Computed values

NaMg14V [P-6m2], +0.8% biaxial strain in the (0001) plane; PBEsol; calculated VBM–CBM gap: 0.00 eV
MgCd3Se4 [Amm2], uniaxially strained by +1.5% along [100]; HSE06@PBE; calculated VBM–CBM gap: 1.64 eV